Calculated properties

Compound & Symmetry & System & Theory & Remark & Result \\
\hline
GaAl$_{4}$N$_{2}$P$_{3}$ & I$\bar{4}$m2, No. 119 & biaxially strained by +1.6% in the (001) plane & GGA-PBEsol & - & ΔE vs. the undeformed cell 3.625 meV atom⁻¹; average in-plane stress (tensile positive) 2.330 GPa \\
cubic GaSb & - & biaxially strained by -1.5% in the (110) plane & LDA & - & ΔE vs. the undeformed cell 4.783 meV atom⁻¹; average in-plane stress (tensile positive) -1.873 GPa \\
zinc-blende MgTe & - & +1.2% uniaxial deformation along [110] & r²SCAN & - & ΔE vs. the undeformed cell 0.570 meV atom⁻¹; σ (uniaxial, tension positive) 0.452 GPa \\
SrNiSi & P4/nmm, No. 129 & biaxially strained by +1% in the (001) plane & CHGNet 0.3.0 (machine-learned potential) & doubtful: it relaxed to a cell whose proportions differ from the given one's by over 8% & ΔE vs. the undeformed cell 1.053 meV atom⁻¹; average in-plane stress (tensile positive) 0.614 GPa \\
rock-salt MgO & - & +2% uniaxial deformation along [001], cell otherwise fixed & PET-OMAD-S (machine-learned potential) & - & ΔE vs. the undeformed cell 3.205 meV atom⁻¹; σ (uniaxial, tension positive) 5.204 GPa \\
CaZrHf2O7 & C2 & +2% biaxial strain in the (001) plane, other dimensions held & r2SCAN+rVV10 & - & ΔE vs. the undeformed cell 9.969 meV atom⁻¹; average in-plane stress (tensile positive) 5.122 GPa \\
wurtzite InSb & P6$_{3}$mc, No. 186 & +3% shear, axes [0001] and [1$\bar{1}$00] & GGA-PBEsol & - & ΔE vs. the undeformed cell 1.522 meV atom⁻¹; tangential stress 0.474 GPa \\
wurtzite InAs & P63mc & +2% uniaxial strain along [11-20], other dimensions held & r²SCAN & - & ΔE vs. the undeformed cell 3.400 meV atom⁻¹; σ (uniaxial, tension positive) 1.848 GPa \\